First-principles data

Formula; Space group; Case; Method; Remark; μ_Nb in the PAW sphere at defect charge state q = -1 [μB]
rhombohedral LaAlO3; R-3c; Nb on La's site; DFT (r2SCAN); the spin is unsure; 0.81